PET-OMat-S+D3(BJ) (machine-learned potential) gives LuSb2O4Cl in P4/mmm a lowest optical phonon frequency at Γ (imaginary shown as negative) of 76.90 1/cm, a Tr(κL)/3 at room temperature of 5.328 W/(m·K), a κph(300 K) perpendicular to the c axis of 7.064 W/(m·K), a lattice thermal conductivity κL along c at room temperature of 1.858 W/(m·K) and a κl,avg (300 K, no isotope scattering) of 5.369 W/(m·K).
PBEsol gives MgCaSbH in P4/nmm a volume of 20.2 A^3/atom.
DD-RSH-CAM gives Sn2BaTe3 in P-3m1 a computed lowest direct bandgap of 1.053 eV.
r²SCAN gives IrZrGe in P-62m a volume of 16.7 A^3/atom.
PBEsol gives AlAuBa2O4 in P4/mmm a volume of 15.3 A^3/atom.
PBEsol predicts that InCaCsBr2Cl4 in C2 has a Hill shear modulus of 4.46 GPa, a Hill-averaged Young's modulus of 12.04 GPa, an isotropic Poisson ratio (VRH) of 0.350, a longitudinal acoustic velocity (polycrystalline average) of 2.524 km/s and a vt (polycrystal) of 1.212 km/s.
PBEsol gives CaGa2S3Se in P1 a static dielectric constant of 11.3.
GW (G0W0 from HSE06) predicts that AlInZn3S6 in R3m has a computed lowest direct bandgap of 0.999 eV.
PBEsol predicts that HfSeH2 in R3m (ε_biax = -0.75% in the (0001) plane) has a lowest optical phonon frequency at Γ (imaginary shown as negative) of 171.8 1/cm.
r2SCAN+rVV10 gives KGaSSe in C2/m a formation energy of -1.03 eV per atom.
BLYP gives WCd2MgN4 in I-42m a directional harmonic mean hole mass ⟨1/mh*⟩⁻¹ of 2.406 m₀.
PBEsol gives NiCoZrHf in Amm2 (ε_biax = +1% in the (001) plane) a volume of 15.8 A^3/atom.
PET-OMAD-S (machine-learned potential) gives Mg4SrRb in F-43m a volume of 32.8 A^3/atom.
r²SCAN predicts that CuAu2Pt3 in P-3m1 (under uniaxial strain of -1% in the [1-100] direction) has an electronic density of states near the Fermi level (within about 0.2 eV) of 0.486 states/eV per atom, an E_strained − E_unstrained of 1.066 meV atom⁻¹ and a uniaxial stress σ (positive in tension) of -2.239 GPa.
HSE06 predicts that Ti2Ta2CN3 in Pm has an electronic density of states near the Fermi level (within about 0.2 eV) of 0.192 states/eV per atom, a degree of spin polarisation around EF of 7.29 % and a max. atomic spin moment ms of 0.618 μB.
r²SCAN predicts that TlCaO6I in P312 (in the BaTlO6I lattice) (remark: doubtful: two programs disagree under PBEsol) has a lowest optical phonon frequency at Γ (imaginary shown as negative) of -40.45 1/cm.
PET-OMat-S (machine-learned potential) predicts that NbLuSi in P4/nmm has a volume of 20.0 A^3/atom.
HSE03 predicts that Fe2CaS4 in I4/m has a magnetic moment of 0.00 Bohr magnetons per atom.
PBEsol gives TiNb2Mo3 in P4/mmm a lowest optical phonon frequency at Γ (imaginary shown as negative) of 64.47 1/cm, a phonon-limited basal-plane resistivity at room temperature of 11.12 μΩ cm, a phonon-limited resistivity along the c axis at room temperature of 13.19 μΩ cm, an e-ph coupling constant of 0.629 and an electronic mean free path at room temperature of 5.791 nm.
HSE06 predicts that Sr2Ba4Te5S in Cm has a formation energy of -2.04 eV per atom.
HSE06 gives MgSrBaP2 in Cmc2_1 a formation energy of -1.17 eV per atom.
r²SCAN predicts that KCsBrI in R3m has a mean high-frequency relative permittivity of 2.597, a long-wavelength refractive index n∞ averaged over polarisation directions of 1.611 and an extraordinary minus ordinary refractive index of 0.006.
HSE06 gives TiZr4 in I4/m a lowest optical phonon frequency at Γ (imaginary shown as negative) of 82.98 1/cm.
HSE06 gives WO2 in Fm-3m a computed band gap Eg of 0.00 eV.
LDA predicts that ordered Zr0.5Ti0.5Te2 in C2/m (at 3 GPa) has a lowest optical phonon frequency at Γ (imaginary shown as negative) of 80.36 1/cm.
MS1 gives Ag4SrBaGe2Si2 in Amm2 (remark: doubtful: it includes the strain energy of another functional's geometry) a formation energy of -0.30 eV per atom.
PET-OMat-S (machine-learned potential) predicts that Cr2FeAl in Pmmm (+2.4% biaxial strain in the (001) plane) has a lowest optical phonon frequency at Γ (imaginary shown as negative) of 140.4 1/cm.
HSE06 predicts that Zn2PdTa in P4/mmm has a volume of 15.1 A^3/atom.
PET-MAD-S 1.6 (machine-learned potential) gives AlGa2InP4 in R3m a Tr(κL)/3 at room temperature of 30.55 W/(m·K), a κph(300 K) perpendicular to the c axis of 36.81 W/(m·K), a lattice thermal conductivity κL along c at room temperature of 18.04 W/(m·K) and a κl,avg (300 K, no isotope scattering) of 31.30 W/(m·K).
HSE06 predicts that GaAl3InCuO8 in R3m has a computed lowest direct bandgap of 1.461 eV.
r2SCAN0 gives CdLiKSe2 in I-4m2 (in the KLiMgSe2 lattice) a computed band gap Eg of 3.32 eV.
rVV10 gives Sn2MoS2Se4 in P-3m1 a Hill shear modulus of 17.90 GPa, a Hill-averaged Young's modulus of 46.37 GPa, an elastic constant C11 of 103.1 GPa, an elastic constant C12 of 32.82 GPa, an elastic constant C13 of 19.10 GPa and an elastic constant C33 of 37.80 GPa.